Simulation summary

[hybrid DFT (HSE06)] Li4TiGeO6 (space group C2/m): calculated smallest valence-to-conduction band separation at the same k-point = 4.93 eV
[r2SCAN, averaged at 300 K] LaAgO2 (space group R-3m): ⟨mh*⟩ = 1.31 m_0